Calculated properties

r2SCAN run on Sn2SrGe2 [P-3m1] finished: hyperbolic bandwidth = 0.39 eV, average interband dielectric loss factor ε″ over the 800–2500 nm band = 12
r2SCAN run on LiRh [P-6m2] finished: hyperbolic bandwidth = 2.56 eV, average interband dielectric loss factor ε″ over the 800–2500 nm band = 16
r2SCAN run on MnPt5Cu2 [I4/mmm] finished: hyperbolic bandwidth = 0.00 eV, average interband dielectric loss factor ε″ over the 800–2500 nm band = 61
r2SCAN run on Cu4Zn8In [I4/mmm] finished: hyperbolic bandwidth = 0.00 eV, average interband dielectric loss factor ε″ over the 800–2500 nm band = 88
r2SCAN run on HfMnAl5 [P4/mmm] finished: hyperbolic bandwidth = 0.00 eV, average interband dielectric loss factor ε″ over the 800–2500 nm band = 43
r2SCAN run on Sc2ZrNiCu2In3 [Amm2] finished: hyperbolic bandwidth = 0.00 eV, average interband dielectric loss factor ε″ over the 800–2500 nm band = 29
r2SCAN run on CaRh3SnSi [P-6m2] finished: hyperbolic bandwidth = 0.00 eV, average interband dielectric loss factor ε″ over the 800–2500 nm band = 30
r2SCAN run on Ni3CaB2 [P6/mmm] finished: hyperbolic bandwidth = 0.00 eV, average interband dielectric loss factor ε″ over the 800–2500 nm band = 32
r2SCAN run on In2AuLa2 [C2/m] finished: hyperbolic bandwidth = 0.00 eV, average interband dielectric loss factor ε″ over the 800–2500 nm band = 31
r2SCAN run on Hf4As3P [P-3m1] finished: hyperbolic bandwidth = 0.00 eV, average interband dielectric loss factor ε″ over the 800–2500 nm band = 35
r2SCAN run on ZnPt4Ca2Sb3 [P-4m2] finished: hyperbolic bandwidth = 0.00 eV, average interband dielectric loss factor ε″ over the 800–2500 nm band = 25
r2SCAN run on Y4Ni3Au [Pmm2] finished: hyperbolic bandwidth = 0.00 eV, average interband dielectric loss factor ε″ over the 800–2500 nm band = 36
r2SCAN run on Mo4W4Nb3 [C2/m] finished: hyperbolic bandwidth = 0.00 eV, average interband dielectric loss factor ε″ over the 800–2500 nm band = 35
r2SCAN run on Au3Ag2Ca2 [C2/m] finished: hyperbolic bandwidth = 0.00 eV, average interband dielectric loss factor ε″ over the 800–2500 nm band = 37
r2SCAN run on Ni4YP2 [P42/mnm] finished: hyperbolic bandwidth = 0.00 eV, average interband dielectric loss factor ε″ over the 800–2500 nm band = 40
r2SCAN run on Cu2Pd3Sr3 [Cmcm] finished: hyperbolic bandwidth = 0.00 eV, average interband dielectric loss factor ε″ over the 800–2500 nm band = 26